DFT results

formula, symmetry, theory, calculated band gap [eV], measured
monoclinic Pd₅As, "C2/m, No. 12", DFT (PBE), 0.0, "Pd5As (complex): band gap = 0 eV (a metal, no gap)"
orthorhombic Cs₄PtI₂, "Imma, No. 74", DFT (PBE), 1.7, -
hexagonal ZrNbBe₂B₂, "P6₃/mmc, No. 194", DFT (r2SCAN), 0.0, -
cubic Li₅Cu₃S₄, "P4̄3m, No. 215", DFT (r2SCAN), 1.9, -
Mg3BiN, Pm-3m, hybrid DFT (HSE06), 1.3, -
tetragonal barium tungsten oxide, -, DFT (r2SCAN), 5.2, -
ZrTiN2I2, Pmm2, r²SCAN+rVV10, 0.7, -
rhombohedral Y₂Bi₂Te₅Se, "R3̄m, No. 166", hybrid DFT (HSE06), 0.8, -
tetragonal lithium aluminum disulfide (LiAlS₂), "P4₁2₁2, No. 92", hybrid DFT (HSE06), 4.9, -
monoclinic La₂AuN₂F, "P2/m, No. 10", DFT (r2SCAN), 0.0, -
hexagonal antimony(V) bromide (SbBr₅), "P6₃/mmc, No. 194", hybrid DFT (HSE06), 1.1, -
orthorhombic Lu₃TaO₇, "C222₁, No. 20", DD-r²SCANH with spin-orbit coupling, 5.9, -
rhombohedral thallium bismuth ditelluride (TlBiTe₂), "R3̄m, No. 166", hybrid DFT (HSE06), 0.8, -
tetragonal Th₂Os, "I4/mcm, No. 140", DFT (r2SCAN), 0.0, -
tetragonal RbAgS, "I4/mmm, No. 139", hybrid DFT (HSE06), 2.6, -
CuScW2O8, P-1, hybrid DFT (HSE06), 2.1, -